* Nb3Na2Cl9 (C2/m, no. 12): r2SCAN shifted to the HSE06 gap calculated E_onset − Eg 0.04 eV, direct optical absorption onset E_onset at 10 μm⁻¹ 1.53 eV, direct optical absorption coefficient α at λ = 589 nm 0.00 per μm, theoretical maximum power conversion efficiency of a 0.5 μm thick solar cell from direct absorption 17.6 %
* PuGaPbO5 (C2/c, no. 15): r2SCAN shifted to the HSE06 gap calculated E_onset − Eg 0.05 eV, direct optical absorption onset E_onset at 10 μm⁻¹ 3.14 eV, direct optical absorption coefficient α at λ = 589 nm 0.00 per μm, theoretical maximum power conversion efficiency of a 0.5 μm thick solar cell from direct absorption 12.7 %